First-principles data

r²SCAN run on BrCl2Li3 in P3m1, point defect Se_Br (site 1 of 2), 12.5% Se-doped finished: largest local spin magnetic moment μ_spin = 0.490 μ_B
r2SCAN+D3(BJ) run on lautite (AsCuS), point defect Sb_As, 1/8 substitution (remark: doubtful: it includes the strain energy of another functional's geometry) finished: energy of substitution = 0.14 eV
r2SCAN+rVV10 run on MoTaTe4 in P-6m2 (remark: doubtful: the average over energy may be far from the value at the Fermi level itself, and can even change the other way) finished: average DOS within approximately ±0.4 eV of the Fermi level = 0.405 states/eV per atom
GGA-PBE run on Pd2Cu3 in P4/mmm, Au substituting for Cu (site 2 of 4), 16.7% Au (remark: doubtful) finished: average DOS within approximately ±0.4 eV of the Fermi level = 0.467 states/eV per atom
GGA-PBEsol run on AuCoSi2 in Pmn21, (100)-oriented surface, 7.0 Å thick film (remark: doubtful: it includes the strain energy of another functional's geometry) finished: surface energy per unit area = 1.57 J m⁻²
r²SCAN run on Ge7Si in P3m1 finished: calculated largest energy gap near the Fermi level = 0.384 eV, calculated occupied-unoccupied gap = 0.384 eV
HSE06 run on SSe3SnTi, 2D sheet finished: calculated electronic band gap = 0.00 eV
r2SCAN+rVV10 run on Ir2NiRuSi8 in Cmmm, point defect Ga_Ir, 1/4 substitution finished: average DOS within approximately ±0.4 eV of the Fermi level = 0.257 states/eV per atom
BKS (force field) run on O2Si in Pna21, (010)-oriented surface, 10.6 Å thick film (remark: doubtful) finished: surface energy per unit area = 2.79 J m⁻² [lab value: O2Si (amorphous): mean surface energy = 0.259 J/m² (296 K, surface enthalpy, dried precipitated silica gel, heat of solution calorimetry)]
GGA-PBE run on B2 CoAl in Pm-3m, (110) surface, 6.0 Å film finished: E_vac − EF = 4.65 eV
SCAN run on AlAsIn2P2 in Cm, (010)-oriented surface, 10.3 Å thick film finished: electron affinity (EA) = 4.10 eV
LDA run on O6Sc3Y in R3, point defect Ti_Sc (site 1 of 3), 1/12 substitution (remark: doubtful: it includes the strain energy of another functional's geometry) finished: energy of substitution = 2.14 eV
GGA-PBEsol run on B20 NiSi, (001)-oriented surface, 4.5 Å thick film finished: E_vac − EF = 4.82 eV [lab value: NiSi (Pnma): work function = 4.84 eV]
GGA-PBEsol run on CSi in Imm2, point defect Ga_Si, biaxial ε∥ = -3% on (110), doping level 1/16 finished: calculated largest energy gap near the Fermi level = 0.720 eV, calculated occupied-unoccupied gap = 0.000 eV [lab value: undoped CSi (3C): band gap = 2.3 eV (indirect; same value listed for 0 K and room temperature)]
GGA-PBEsol run on GaInSb2 in P3m1, (11-20)-oriented surface, 6.8 Å thick film (remark: doubtful: it includes the strain energy of another functional's geometry) finished: surface energy per unit area = 0.45 J m⁻²
rev-vdW-DF2 run on orthorhombic PtSi in Pnma, (001) surface, 11.8 Å film finished: calculated electronic band gap = 0.00 eV [lab value: bulk PtSi (B31, Pnma): band gap = 0 eV (a metal, no gap)]
GGA-PBEsol run on OZr3 in P6322, point defect N_O, 1/6 substitution finished: energy of substitution = 1.73 eV
GGA-PBEsol run on spinel CdCr2Se4 in Fd-3m, neutral point defect Cd_Cr, supercell of 28 atoms finished: calculated occupied-unoccupied gap = 0.000 eV
GGA-PBEsol run on laurionite-type BrHOPb, (100)-oriented surface, 10.9 Å thick film finished: ionization potential (IP) = 6.55 eV
GGA-PBE run on HfO10W2Zr in P1 (remark: doubtful: it includes the strain energy of another functional's geometry) finished: formation energy referenced to the Cc phases of ZrWO5 and HfWO5 = -1.061 meV atom⁻¹
LDA run on GeSb2Te4 in R3m, point defect S_Te (next to 3 Sb), 1/16 substitution (remark: doubtful: it includes the strain energy of another functional's geometry) finished: energy of substitution = -0.15 eV
PW91 run on CsRbH2 in R-3m, (11-20) surface, 11.0 Å film (remark: doubtful: it includes the strain energy of another functional's geometry) finished: surface energy per unit area = 0.22 J m⁻²
PBE0@PBE run on GaAlN2 in P3m1 finished: calculated largest energy gap near the Fermi level = 4.658 eV, calculated occupied-unoccupied gap = 4.658 eV
PBE+D3 run on Al2NP in R3m, (11-20)-oriented surface, 10.3 Å thick film finished: electron affinity (EA) = 4.07 eV
PW91 run on GaInN2 in Pmc21, (010)-oriented surface, 5.8 Å thick film finished: electron affinity (EA) = 4.07 eV
PBE+D3(BJ) run on GaInSe2 in Pm finished: unit-cell edge length a = 6.758 Å, b-axis lattice constant = 3.886 Å, lattice parameter c = 8.430 Å, density = 5.328 g/cm^3, mean nearest-neighbour distance = 2.513 Å, conventional unit-cell parameter β = 105.4 deg
GGA-PBEsol run on BCoW in Pnma finished: average DOS within approximately ±0.4 eV of the Fermi level = 0.435 states/eV per atom
PET-MAD-S 1.6+D3(BJ) (machine-learned potential) run on AuK2P in Cmcm finished: E_f = -0.61 eV per atom
PET-OMAD-S+D3(BJ) (machine-learned potential) run on Cu2InGaS4 in I-4, neutral In-on-Cu antisite (site 2 of 2), 32-atom cell, from the pure elements finished: ΔEf = 1.88 eV
MS2 run on PtS4Sn in C2/m finished: directionally averaged hole effective mass (harmonic mean) = 0.602 m₀
GGA-PBEsol run on Gd2O3, (0001)-cut slab, around 12 angstroms thick, outermost oxygen swapped out for sulfur finished: largest local spin magnetic moment μ_spin = 6.780 μ_B
GGA-PBE run on Ir4ScSr in F-43m, neutral point defect Ir_Sc, supercell of 24 atoms finished: average DOS within approximately ±0.4 eV of the Fermi level = 0.885 states/eV per atom